crystal  symmetry  method  remark  result
Ca3Pt4Sn4  I-43m  DFT (r2SCAN)  -  platinum 5d occupation number per atom 9.2; occupied Pt 5d band center relative to the Fermi level -3.66 eV; tin 5s occupation number per atom 1.6; occupied Sn 5s band center relative to the Fermi level -8.02 eV; tin 5p occupation number per atom 3.2; occupied Sn 5p band center relative to the Fermi level -3.26 eV
Rb2AmTe3O12  R-3m  DFT (r2SCAN)  -  rubidium 4p occupation number per atom 6.0; occupied Rb 4p band center relative to the valence band maximum -9.85 eV; americium 6d occupation number per atom 1.4; occupied Am 6d band center relative to the valence band maximum -3.89 eV; americium 5f occupation number per atom 5.9; occupied Am 5f band center relative to the valence band maximum -1.08 eV
C8H7NO4S  P-1  r2SCAN+rVV10  -  magnitude of e²qQ/h at the S site 37.1 MHz; maximum sulfur nuclear quadrupole resonance (NQR) frequency 20.7 MHz
Ca2NiB10  Pbam  DFT (r2SCAN)  -  nickel 3d occupation number per atom 8.6; occupied Ni 3d band center relative to the Fermi level -2.94 eV; boron 2p occupation number per atom 2.6; occupied B 2p band center relative to the Fermi level -4.53 eV
Ni2PtBi6  P-31m  r2SCAN+rVV10  -  N(EF) including spin-orbit coupling 0.36 per eV per atom
Rb3Ce3CrSe8  R-3m  r2SCAN+rVV10  -  magnitude of e²qQ/h at the Cr site 3.43 MHz; maximum chromium nuclear quadrupole resonance (NQR) frequency 1.71 MHz
Ca2IrGe3  Fmmm  DFT (r2SCAN)  -  avg. Bader vol. (Ca) 14.3 Å3; avg. Bader vol. (Ir) 30.1 Å3; avg. Bader vol. (Ge) 24.9 Å3
PtAu2Zn8  C2/m  DFT (r2SCAN)  -  avg. Bader vol. (Pt) 21.6 Å3; avg. Bader vol. (Au) 22.8 Å3; avg. Bader vol. (Zn) 13.3 Å3
CaSn  Cmcm  DFT (r2SCAN)  -  plasma frequency 2.36 eV; root-mean-square Fermi velocity 4.02 ×10⁵ m/s; ρ0λ product 38.4 ×10⁻¹⁶ Ω m²; lowest plasma frequency ωp 1.93 eV; largest intraband plasma frequency 2.83 eV; ρ × λ (best axis) 30.4 ×10⁻¹⁶ Ω m²
Ba3Pt2ScO9  P-3m1  DFT (r2SCAN)  -  Pt magnetic moment 0.17 μ_B
FrKSe5  Cm  r2SCAN+rVV10  -  ΔHf -0.67 eV/atom
VPd2Pt3  P21/m  DFT (r2SCAN)  -  ΔHf -0.34 eV/atom
ScCmO3  Pnma  r2SCAN shifted to the HSE06 gap  -  n (E ∥ a, λ = 589 nm) 2.12; n (E ∥ b, λ = 589 nm) 2.08; n (E ∥ c, λ = 589 nm) 2.13
Rb3Ce3ZrSe8  R-3m  r2SCAN+rVV10  -  Vzz at the Rb nucleus -4.81 ×10²¹ V/m²; EFG asymmetry parameter η at the Rb site 0.14; magnitude of e²qQ/h at the Rb site 15.5 MHz; maximum rubidium nuclear quadrupole resonance (NQR) frequency 7.79 MHz; Vzz at the Zr nucleus 0.52 ×10²¹ V/m²; EFG asymmetry parameter η at the Zr site 0.00
C12H14Br2CuN2  P21/c  r2SCAN+rVV10 shifted to the HSE06 gap  -  refractive index at 589 nm nearly normal to the bc plane 1.71; index of refraction at 589 nm for light polarized 8° from the c-axis 1.89; n (E ∥ b, λ = 589 nm) 1.89
ordered TaGa1.5Al1.5  P-4m2  DFT (r2SCAN)  -  tantalum 5d occupation number per atom 4.4; occupied Ta 5d band center relative to the Fermi level -2.68 eV; gallium 4s occupation number per atom 1.0; occupied Ga 4s band center relative to the Fermi level -7.18 eV; gallium 4p occupation number per atom 2.1; occupied Ga 4p band center relative to the Fermi level -4.52 eV
Sr4CrTaO8  Cmmm  r2SCAN+U  -  spacing between the uppermost valence band and the next one of like spin 0.00 eV
Ag12ZnAl6  R-3  DFT (r2SCAN)  -  cell volume per atom 16.4 Å³/atom
Rb3InSi5O12(OH)2  Cc  r2SCAN shifted to the HSE06 gap  -  RI (long-wavelength limit) 1.56; ion-clamped dielectric constant 2.43; refractive index n (λ = 589 nm) 1.57; optical anisotropy Δn in the long-wavelength limit 0.009; Δn(589 nm) 0.010; Abbe number 73
MnNi9Zn2  P4/mmm  DFT (r2SCAN)  -  avg. Bader vol. (Mn) 10.0 Å3; avg. Bader vol. (Ni) 11.3 Å3; avg. Bader vol. (Zn) 10.4 Å3
Mg5Pd3  I4/mcm  DFT (r2SCAN)  -  real dielectric function ε1(633 nm) -12; imaginary permittivity ε″ at 633 nm 7.0
Ca2Zn3GaGe4  P-4m2  DFT (r2SCAN)  elastically unstable  ρ_calc 5.39 g/cm³
RuSn  Pm-3m  DFT (r2SCAN)  -  N(EF) including spin-orbit coupling 0.17 per eV per atom
NiTiTe2  Cmce  r2SCAN+rVV10  -  real dielectric function ε1(633 nm) 7.9; imaginary permittivity ε″ at 633 nm 14
TlMg(SO4)2  R-3  DFT (r2SCAN)  -  avg. Bader vol. (Tl) 21.7 Å3; avg. Bader vol. (Mg) 4.7 Å3; avg. Bader vol. (S) 3.4 Å3; avg. Bader vol. (O) 14.0 Å3
C6H14N8NiO2  P21/c  hybrid DFT (HSE06)  -  calculated direct gap Eg^dir 3.04 eV; calculated band gap in the presence of spin-orbit coupling 2.88 eV
Cu2Au6In  C2/m  DFT (r2SCAN)  -  indium 5p occupation number per atom 2.5; occupied In 5p band center relative to the Fermi level -4.22 eV
ordered K1.5Na0.5PuO3  C2/c  DFT (r2SCAN)  -  net magnetization 0.67 μB/atom
Ca2ZrWO6  P21/c  r2SCAN+U  -  shortest W–O bond length 2.02 Å; shortest Zr–O bond length 2.06 Å; shortest Ca–O bond length 2.35 Å
Ca3Cu2Ge3  Cmcm  DFT (r2SCAN)  -  elastic tensor component C11 138 GPa; elastic tensor component C12 37.9 GPa; elastic tensor component C13 35.9 GPa; elastic tensor component C22 111 GPa; elastic tensor component C23 35.0 GPa; elastic tensor component C33 117 GPa
CrP2O7  P21  r2SCAN+U  -  μ_0M_s 0.19 T
BaAg2CuF6  P21/c  DFT (r2SCAN)  -  electron effective mass mn* (density of states) 9.1 m0; conduction-band effective DOS at 300 K 6.9e+20 per cm³; energy distance to the next-lowest conduction band with the same spin orientation 0.00 eV; separation between Ec↑ and Ec↓ 0.76 eV; effective mass of holes 6.8 m0; mh* (DOS) 4.9 m0